Computed values

1. cooperite (platinum(II) sulfide), -4.5% biaxial strain in the (100) plane, other dimensions held: DFT-r2SCAN minimum optical phonon frequency ω<sub>min</sub> at the Γ point (imaginary modes negative) 111.7 1/cm
2. orthorhombic YScInN<sub>3</sub> (space group Imm2, #44): PET-OMat-S+D3(BJ) (machine-learned potential) minimum optical phonon frequency ω<sub>min</sub> at the Γ point (imaginary modes negative) 123.9 1/cm